{"compound": "Sc2O2S", "space_group": "P6_3/mmc", "method": "r²SCAN", "harmonic heat capacity per volume at 298 K by r2SCAN [MJ/(m³·K)]": 2.44}
{"compound": "cotunnite-type CaF2", "method": "r²SCAN", "harmonic heat capacity per volume at 298 K by r2SCAN [MJ/(m³·K)]": 2.94}
{"compound": "Ho2O2(SO4)", "space_group": "C2/c", "method": "r²SCAN", "harmonic heat capacity per volume at 298 K by r2SCAN [MJ/(m³·K)]": 2.51}
{"compound": "Li2Ni9Si3O16", "space_group": "Cm", "method": "derived from harmonic phonons (r2SCAN, with PBEsol+U's Born charges)", "harmonic heat capacity per volume at 298 K by r2SCAN [MJ/(m³·K)]": 3.34}
{"compound": "TiVN2", "space_group": "R-3m", "method": "r2SCAN, harmonic", "harmonic heat capacity per volume at 298 K by r2SCAN [MJ/(m³·K)]": 3.27}